Computed values

* GaN, (Li_{Ga} + Si_{Ga}) complex, charge +1, spin 1, about C1 symmetry, nucleus: Ga with 4 N at 1.92 to 1.98 Å, 1.94 Å from the atom with the most spin: DD-PBE0 on HSE06 geometries e²qQ/h for ⁶⁹Ga -14.7 MHz, local spin population from Voronoi analysis -0.005 electrons